RPBE on rescaled PBEsol geometries gives the solute Co on the (0001) surface of Ru (P63/mmc) (unreconstructed, with the B step (close-packed, with a triangular microfacet), on the vicinal (01-19) surface with terraces 10.5 Å wide on average, between A and B steps in turn, one Co per 8.1 Å of step, with Co in place of a top-layer Ru atom at the step's foot) a magnetic moment of Co of 1.2 μB.
PBEsol predicts that cobalt as a solute on the (100) face of Cu (copper) (#225) (unreconstructed vicinal (9 -1 1) surface, steps along [011], terrace width 11.4 Å, one Co per 7.6 Å of step length, Co adatom attached to the step) has a magnetic moment of Co of 1.8 μB.